When a surface Ti atom (bonded to 6 O; 1.5 Å below the adsorbate-free surface's top heavy atom) beside intact adsorbed ClF3 on hydroxylated anatase TiO₂(001) slab with 4.7 terminally bound OH per nm² of surface (at a coverage of 0.78/nm²) is calculated with HSE06 ΔSCF on r2SCAN+rVV10 geometries (remark: its lab check passed, but had no case like this; the real surface's full reconstruction is left out; partly dissociated, with a bond stretched by over 18%; less sure for a transition metal in a compound), the Ti 2p3/2 core-level shift with respect to the substrate line is -0.11 eV. When a surface Ti atom (bonded to 5 N, and to Cl of the adsorbate; level with the adsorbate-free surface's top heavy atom; one of 2 alike) beside the adsorbed product of the step TiCl4 → TiCl3* + Cl* on clean (100) surface of TiN (at a coverage of 0.86/nm²) is calculated with r2SCAN ΔSCF on r2SCAN+rVV10 geometries (remark: its lab check passed, but had no case like this; not fully relaxed in its magnetic state; the product may have lower forms), the Ti 2p3/2 core-level shift with respect to the substrate line is 0.05 eV, the Ti 2p3/2 XPS shift due to initial-state effects, measured from the substrate's own peak is 0.21 eV and the core-hole screening contribution to the Ti 2p3/2 BE shift relative to the substrate signal is -0.16 eV.